Calculated properties

We ran r2SCAN meta-GGA on Mg interstitial in a-Ru$_{50}$Zr$_{50}$ (initial guess: largest voids, structure relaxed, mean across sites) (remark: a learned potential made the glass) and found that its Bader charge of Mg (at rest) is 1.47 e, its Bader volume of Mg (at rest) is 6.0 Å³, its magnetic moment of Mg (at rest) is 0 μB and its distance from Mg to its nearest atom (at rest) is 2.64 Å.

When a Mg interstitial in MoN (Pnma) is calculated with r2SCAN meta-GGA, the Bader charge of Mg is 1.61 e, the magnetic moment of Mg is 0 μB, the relaxation volume is 15.5 Å³, the shortest Mg-N distance is 1.87 Å and the shortest Mg-Mo distance is 2.29 Å.

We ran r2SCAN meta-GGA on N substituting for O adjacent to Sc substituting for Mg in B1 MgO (q = 0) and found that its Bader charge of Mg (mean over 2 atoms 2.3 Å from the defect's centre) is 1.66 e, its Bader charge of Mg (mean over 2 atoms 2.4 Å from the defect's centre) is 1.66 e, its Bader charge of O (mean over 4 atoms 2.4 Å from the defect's centre) is -1.61 e, its Bader charge of Mg (one atom 3.1 Å from the defect's centre) is 1.66 e and its Bader charge of O (mean over 5 atoms 3.2 Å from the defect's centre) is -1.66 e.